At the r2SCAN+rVV10 level, a free-standing (111) slab of monoclinic (P21/c) Hf0.5Zr0.5O2 with 5 cation layers (Hf planes alternating with Zr planes, NH3 coverage: 3 per 49 Å² cell on each face) (remark: not checked against measurements) shows a mean bond length in cation layer 1 (counted from the surface, mean of both faces) of 2.139 Å, a mean bond length in cation layer 2 (counted from the surface, mean of both faces) of 2.132 Å and a mean bond length in cation layer 3 (counted from the surface, mean of both faces) of 2.133 Å.
At the r2SCAN+rVV10 level, a free-standing α-PbO2-type (Pbcn) GeO2(100) slab with 6 cation layers (Miller indices referred to a 4.3 × 5.3 × 4.8 Å cell, 1 HF adsorbed per 25 Å² surface cell on each side) (remark: not checked against measurements) shows a mean bond length in cation layer 1 (counted from the surface, mean of both faces) of 1.847 Å, a mean bond length in cation layer 2 (counted from the surface, mean of both faces) of 1.885 Å and a mean bond length in cation layer 3 (counted from the surface, mean of both faces) of 1.891 Å.